Computed values

Co2PdAl3 (P4/mmm), (110) surface, 4.0 Å film by DFT (PBEsol) → net spin moment 0.29 μB per atom
CsCrVCl6 (P312), (11-20) face, 6.2 Å thick film by DFT (PBEsol) → net spin moment 0.67 μB per atom
Co2Fe2PdPtNi2 (P2/m) by r2SCAN meta-GGA → net spin moment 1.54 μB per atom
MnPd4 (I4/m), (001) face, 3.9 Å thick film by HLE17 (remark: not the ground state) → net spin moment 1.04 μB per atom
AgFeRh4AlGa (I-4m2) by DFT (PBEsol) → net spin moment 0.56 μB per atom
perovskite calcium ruthenium trioxide, (001) face, 7.9 Å thick film by HSEsol → net spin moment 0.40 μB per atom
HfVS2Se2 (Cm), nanosheet, 1 ML by HSE06+D3(BJ) → net spin moment 0.19 μB per atom
CoPt5 (Cmmm), (010) face, 11.6 Å thick film by DFT (PBEsol) → net spin moment 0.54 μB per atom
Co3Rh2PtNi2 (Cm) by r2SCAN meta-GGA → net spin moment 1.22 μB per atom
NiPd7Cu2Ag2 (P1) by DFT (PBEsol) → net spin moment 0.11 μB per atom
NiCu5 (P-3m1), (10-10) surface, 8.7 Å film by r2SCAN meta-GGA → net spin moment 0.08 μB per atom
GdBiO4 (P21/c), (001) face, 7.7 Å thick film by DFT (PBEsol) → net spin moment 1.17 μB per atom
Fe4Ni5, slab cut parallel to the (100) plane, ≈11-Å-thick layer, film plane {110} in the underlying cubic frame by mBEEF → net spin moment 1.70 μB per atom
Fe5CoRh2 (I4/mmm) by HSE06 hybrid DFT → net spin moment 2.39 μB per atom
Ca2Mn3NiAs4 (P-4m2) by DFT (PBEsol) → net spin moment 0.96 μB per atom
Ir2RhCo3 (P3m1), (11-20) face, 6.6 Å thick film by DFT (PBEsol) → net spin moment 0.92 μB per atom
FeCo5Al4, (110) film, about 8 Å thick, with Sn for the outermost Al by vdW-DF2 → net spin moment 0.47 μB per atom
MnSn4Te5 (I4), (110) face, 20.7 Å thick film by r²SCAN+rVV10 (remark: not the ground state) → net spin moment 0.50 μB per atom
MnCr2TaO8 (Cmmm), (100) face, 9.5 Å thick film by r2SCAN meta-GGA (remark: not the ground state) → net spin moment 0.67 μB per atom
TiCo2Al2, slab cut parallel to the (100) plane, thickness ≈ 11 Å, Ge substituted for the outermost Al by HSE06 hybrid DFT → net spin moment 0.47 μB per atom
ZrNb4Mn5 (P4/mmm), (101) surface, 9.0 Å film by HSE06 hybrid DFT → net spin moment 0.52 μB per atom
Mg3La2Co2 (C2/m), (100) face, 9.9 Å thick film by r2SCAN meta-GGA → net spin moment 0.17 μB per atom
RhCo, slab cut parallel to the (110) plane, ≈9-Å-thick layer, film plane {100} in the underlying cubic frame by MS-B86bl → net spin moment 1.41 μB per atom
VSnO4 (I41md), (110) face, 13.9 Å thick film by HSE06 hybrid DFT → net spin moment 0.17 μB per atom